| crystal | system | functional | remark | coverage-induced shift of the transition-state energy from its clean-surface value, both relative to the gas phase [eV] |
|---|---|---|---|---|
| dissociation of adsorbed Ru(acac)2(CO)2 into Ru(CH3C(O)CHC(CH2)O)(acac)(CO)2* and H* over Ru(0001) at a precoverage of 4.4 C2H5 per nm² | 1.59 nm² cell, acac: acetylacetonate | RPBE//rev-vdW-DF2 | the layer rearranges into a higher form than its reference, and a lower one may exist; the search may have missed a lower arrangement of the layer; the top lies below the separated reactants or products | 2.68 |
| CH3CH2OH* → CH3CH2O* + H* on Mo(110) already carrying 4.5 × 10¹⁴ N(CH3)2/cm² | 1.12 nm² of surface per periodic cell | RPBE//rev-vdW-DF2 | the layer rearranges into a higher form than its reference, and a lower one may exist; it binds differently on the clean surface | 1.02 |